At the r²SCAN+D3 level, Ca(OH)Cl·5H2O in P1, #1 shows a ρ of 1.60 g/cm³ and an energy relative to competing phases of 25 meV atom⁻¹.
According to r²SCAN, NaSr2OsO6 in P21/c, #14 has a heat of formation of -2.18 eV/atom.
According to r²SCAN+U, Hg2FeWO6 in C2/m has a volume per atom of 18.2 A^3/atom.
At the PBEsol+DMFT at 600 K with a fixed double counting, paramagnetic level, MnFeCo2 in Fm-3m, #225 (double counting: fixed, kelvin: 600) shows a band gap of the paramagnetic state from DMFT of 0.0 eV, a maximum single-axis long-lived local moment of the paramagnetic phase from DMFT of 3.3 μB and a largest instantaneous local magnetic moment along one axis from DMFT of 3.50 μB.
According to r²SCAN, Pb2ZnF6 in Fm-3m, #225 has a ρ of 8.09 g/cm³, an energy relative to competing phases of 143 meV atom⁻¹ and a cohesion energy of 3.81 eV/atom.
At the a learned potential, on a structure that the potential relaxed and DFT didn't level, La2PtN2 in I4/mmm, #139 shows a MLIP-relaxed volume (no DFT relaxation) of 17.55 A^3/atom, a MLIP formation energy (MLIP-relaxed structure, no DFT relaxation) of -1.314 eV/atom and a machine-learned force field energy above the hull of competing phases (MLFF-optimised geometry, not optimised by DFT) of -97 meV atom⁻¹.
At the r²SCAN+rVV10 level, zinc blende mercury(II) telluride shows a heat of formation of -0.16 eV/atom. Experimentally, it has a formation enthalpy of -33.9 kJ/mol (298 K).
According to r²SCAN, LaMnSb in P4/nmm, #129 has a site magnetic moment (max.) of 3.95 μB, a volume magnetization μ_0M of 0.48 T, an absolute DOS spin polarization at E_F of 2 % and a ferromagnetic stabilization energy relative to the lowest competing magnetic order of 23 meV per magnetic atom.
At the r²SCAN level, Chevrel LiMo6S8 shows a ρ of 5.10 g/cm³, an energy relative to competing phases of 27 meV atom⁻¹, a cohesion energy of 4.82 eV/atom and an electronic DOS g(E_F) of 0.52 per eV per atom.
According to HSEsol, K2CaMgP2 in Ibam, #72 has a magnetic moment per atom of 0.00 μB/atom.
At the r²SCAN+rVV10 level, H30Si14C6O25 in R-3, #148 shows a heat of formation of -1.60 eV/atom.
According to r²SCAN, HfCo in Pnma, #62 has a shear modulus of 56 GPa and a Young's modulus (Y) of 153 GPa.